According to HSE06 on r²SCAN+rVV10 geometries, a Pca2_1 HfO₂ (001) slab in vacuum (6 cation layers) (polar axis c, with 2 × (OH⁻ added on the positive face and H⁺ added on the negative face) per 26 Å² cell, faces named by its polarization as cut) (remark: not checked against measurements; the film left that phase as it relaxed, and what it became depends on the search) has a slab energy in excess of the bulk crystal and free H₂O at 0 K, divided by the total area of both surfaces of 0.245 J/m^2 and an E − E_ref (ref.: bulk monoclinic P21/c with isolated H₂O at 0 K) of 139.3 meV per cation.
According to PBEsol on r²SCAN+rVV10 geometries, a Pca2_1 Hf₀.₅Zr₀.₅O₂ (101) slab in vacuum (3 cation layers) (bulk P_s along c, interleaved Hf and Zr atomic layers, nothing adsorbed, faces named from the direction of P_s as cut) (remark: not checked against measurements; the film left that phase as it relaxed, and what it became depends on the search) has a surface excess energy per unit area relative to the parent crystal, averaged over both sides of 1.553 J/m^2, a total energy relative to the bulk m-phase (P21/c) of 1244.0 meV per cation and a ΔE_vac (P+ surface minus P− surface) of 0.07 eV.
At the r²SCAN on r²SCAN+rVV10 geometries level, a Pca2_1 ZrO₂ (001) slab in vacuum (7 cation layers) (without surface passivation, polar axis along [001], surfaces designated by the film's polarization as cut) (remark: not checked against measurements; the film left that phase as it relaxed, and what it became depends on the search) shows a surface excess energy per unit area relative to the parent crystal, averaged over both sides of 1.496 J/m^2, a total energy relative to the bulk m-phase (P21/c) of 406.1 meV per cation and a ΔE_vac (P+ surface minus P− surface) of 0.04 eV.